Calculated properties

According to DFT (r2SCAN), a neutral Ba vacancy in Ba3SnN in P6_3/mmc (30-atom cell, from the pure elements) has a formation energy of 2.99 eV.
According to r²SCAN+D3(BJ)-ATM+SOC, a neutral native Te interstitial in Zn4SeTe3 in P-43m (32-atom cell, from the pure elements) (remark: doubtful: it includes the strain energy of another functional's geometry) has a formation energy of 2.28 eV.
According to DFT (r2SCAN), a neutral Ta vacancy (site 1 of 2) in TaNbC2 in P2/m (24-atom cell, from the pure elements) has a formation energy of 4.46 eV.
According to DFT (LDA), a neutral Se-on-Ge antisite in Ni3GeSe4 in I-42m (32-atom cell, from the pure elements) (remark: doubtful: it includes the strain energy of another functional's geometry) has a formation energy of 0.94 eV.
At the DFT-PBEsol level, neutral Se on the Pd site in a sheet of Pd2Se3 (20-atom cell, Pd-rich) shows a formation energy of 2.25 eV.
According to r²SCAN+D3(BJ)-ATM, neutral Au on the Sn site in SrAu4Sn in F-43m (24-atom cell, from the pure elements) (remark: doubtful) has a formation energy of -0.02 eV.
According to hybrid DFT (HSE06), neutral Y on the Fe site (site 1 of 2) in YFe6Ga6 in Immm (26-atom cell, from the pure elements) (remark: doubtful: it includes the strain energy of another functional's geometry) has a formation energy of 3.43 eV.
At the DFT (r2SCAN) level, a neutral native Ca interstitial in SrCaO2 in P4/mmm (32-atom cell, from the pure elements) shows a formation energy of 6.15 eV.
At the r²SCAN+D3(BJ)-ATM level, a neutral Au vacancy in Cs2AuAs in Cmcm (32-atom cell, from the pure elements) (remark: doubtful: it includes the strain energy of another functional's geometry) shows a formation energy of 1.66 eV.
According to DFT (r2SCAN), a neutral O vacancy (site 1 of 4) in monazite-type CaSO4 (24-atom cell, from the pure elements) has a formation energy of 3.27 eV.
According to DFT (r2SCAN), a neutral Si-on-Pt antisite in PtNi2Si3 in R3m (24-atom cell, from the pure elements) has a formation energy of 0.55 eV.
At the DFT-PBEsol level, a neutral I vacancy (site 2 of 2) in NbCl2I2 in Immm (40-atom cell, from the pure elements) (remark: doubtful: it includes the strain energy of another functional's geometry) shows a formation energy of 2.03 eV.
At the DFT-PBEsol level, a neutral Hf vacancy (site 3 of 3) in Hf3VC2As2 in P3m1 (32-atom cell, from the pure elements) shows a formation energy of 5.32 eV.
According to r²SCAN+SOC, neutral C in an interstitial position in CaPt2AlSi in P4/nmm (30-atom cell, from the pure elements) (remark: doubtful: it includes the strain energy of another functional's geometry) has a formation energy of 1.95 eV.
At the DFT (r2SCAN) level, a neutral Ni-on-Zr antisite (next to 5 As, 1 Ni and 4 Pd) in Zr3Pd3NiAs4 in Pm (33-atom cell, from the pure elements) shows a formation energy of 3.22 eV.
According to WC, a neutral N interstitial in Zr3Pt2PdZn3 in P31m (27-atom cell, from the pure elements) (remark: doubtful: it includes the strain energy of another functional's geometry) has a formation energy of -1.25 eV.